DFT results

LDA run on Al₂GaScN₄ (space group P2/m, No. 10) finished: formation energy = -1.46 eV per atom
r2SCAN+D3(BJ) run on InSiS₃ (space group C2/m, No. 12) finished: formation energy = -0.75 eV per atom
r2SCAN+SOC run on SrMgAu2Ga2 (space group P-3m1) finished: formation energy = -0.66 eV per atom
LDA run on ZrCuAl2 (space group P4/mmm) finished: formation energy = -0.46 eV per atom
WC run on Ba3MgSe4 (space group Pm-3m) (remark: doubtful: it includes the strain energy of another functional's geometry) finished: formation energy = -1.68 eV per atom
PBEsol run on RbCl (space group R3m, No. 160) finished: formation energy = -1.96 eV per atom [measured: RbCl (B1, Fm-3m): formation enthalpy = -435.4 kJ/mol (298.15 K)]
WC run on TaIr2Ga (space group I4/mmm) (remark: doubtful: it includes the strain energy of another functional's geometry) finished: formation energy = -0.58 eV per atom
PET-OMat-S (machine-learned potential) run on In₂Zn (space group I4/mcm, No. 140) finished: formation energy = 0.02 eV per atom
AM05 run on Bi₂Cd₂NaK (space group P4mm, No. 99) finished: formation energy = -0.25 eV per atom
r2SCAN+D3(BJ)-ATM run on Sc2ZnO4 (space group R3m) finished: formation energy = -3.14 eV per atom
PBEsol run on TiMoGe (space group Pmmn) finished: formation energy = -0.49 eV per atom
SevenNet-0+D3(BJ) (machine-learned potential) run on Rb₂TeO₄ (space group I-42m, No. 121) finished: formation energy = -1.43 eV per atom